Q: What does PET-MAD-S 1.6+D3(BJ) (machine-learned potential) give for SeS [No. 1] (+3% biaxial strain in the (010) plane) (remark: doubtful: it relaxed to a cell whose proportions differ from the given one's by over 8%)?
A: The minimum optical phonon frequency ω$_{min}$ at the Γ point (imaginary modes negative) is 55.33 cm-1.

Q: What does PET-MAD-S 1.6 (machine-learned potential) give for Hf4PtRh [P4/mmm]?
A: The minimum optical phonon frequency ω$_{min}$ at the Γ point (imaginary modes negative) is 57.25 cm-1.